## Mg2Pb2SnS5 (space group C2/m, no. 12), aluminum substitutional on magnesium, 1 in 6
DFT-r2SCAN results
cell length a: 6.726 Å
unit-cell parameter b: 3.872 Å
c: 17.30 Å
⟨d⟩ from the doped site to its 6 NNs: 2.495 Å
relative change in mean atomic volume: -0.930 %

## BaYF5 (space group P4/mmm, no. 123)
DFT-PBEsol results
cell length a: 3.832 Å
c: 6.577 Å

## Mg2CdHgTe4 (space group Amm2), I substituting for Te (next to 1 Cd, 1 Hg and 2 Mg), 1 in 16
DFT-r2SCAN results
cell length a: 4.676 Å
unit-cell parameter b: 9.264 Å
c: 12.99 Å
⟨d⟩ from the doped site to its 4 NNs: 3.149 Å
relative change in mean atomic volume: 1.788 %

## Na3POS3 (space group Cmc21), Se substituting for S (5-fold site), 8.33% Se
DFT-HSE06 results
cell length a: 9.584 Å
unit-cell parameter b: 11.72 Å
c: 5.939 Å
average distance from the dopant site to its nearest neighbor: 2.230 Å
relative change in mean atomic volume: 1.276 %

## Zn3STe2 (space group C222, no. 21)
DFT-r2SCAN results
cell length a: 4.226 Å
unit-cell parameter b: 7.016 Å
c: 9.341 Å

## Al6Ge5 (space group R-3c, no. 167), phosphorus substitutional on germanium (6-fold site), 1 in 30
DFT-r2SCAN results
cell length a: 11.44 Å
c: 11.66 Å
⟨d⟩ from the doped site to its 6 NNs: 2.579 Å
relative change in mean atomic volume: -0.385 %

## Fe3Co3Ni (space group I4mm, no. 107)
DFT-r2SCAN results
cell length a: 2.481 Å
c: 25.53 Å
crystal density: 8.517 g/cm3
average nearest-neighbor distance: 2.472 Å
shortest interatomic distance: 2.458 Å

## Ti2TaW2N5 (space group P3m1)
DFT-r2SCAN results
cell length a: 2.893 Å
c: 13.97 Å